Computed values

Compound	Symmetry	Case	Theory	Remark	Cleavage energy [J/m2]
MoSTe	R3m, no. 160	two-dimensional crystal, 1 ML	PBE+D3(BJ)	-	0.69
1T-HfS2	-	two-dimensional crystal, layer count 2	PBE+D3(BJ)	-	0.41
InGaS2	P63mc, no. 186	two-dimensional crystal, layer count 3	PBE+D3(BJ)	-	0.31
MgPbO2	P4mm, no. 99	two-dimensional crystal, layer count 4	LDA	-	0.33
MoReS4	Pm, no. 6	two-dimensional crystal, layer count 2	r²SCAN+D3(BJ)-ATM	-	0.34
Sb4SSeTe4	Cm, no. 8	two-dimensional crystal, 1 ML	PET-MAD-S 1.6+D3(BJ) (machine-learned potential)	-	0.38
CdCl2-type MgCl2	-	two-dimensional crystal, layer count 4	PET-MAD-S 1.6+D3(BJ) (machine-learned potential)	-	0.22
PbC2O4	P-1, no. 2	two-dimensional crystal, 1 ML	rev-vdW-DF2	-	0.50
HfSSe	C2/m, no. 12	two-dimensional crystal, layer count 5	PET-OMat-S+D3(BJ) (machine-learned potential)	-	0.42
Sb4S3Se3	Pmn21, no. 31	two-dimensional crystal, 1 ML	SevenNet-0+D3(BJ) (machine-learned potential)	-	0.55
P-AuBr	-	two-dimensional crystal, layer count 2	r²SCAN+D3(BJ)	-	0.28
NbS2	P63/mmc, no. 194	two-dimensional crystal, layer count 2	PBE+D3(BJ)	-	0.62
alpha-MoO3	-	two-dimensional crystal, 1 ML	rev-vdW-DF2	-	0.28
W3S4Se2	Cm	sheet, 1 layer	PBE+D3(BJ)	-	0.56
Sb2OTe2	C2/m	sheet, 2 layers	PBE+D3(BJ)	-	0.59
MnZnPCl	R3m	sheet, 2 layers	PBE+D3(BJ)	not the ground state	0.32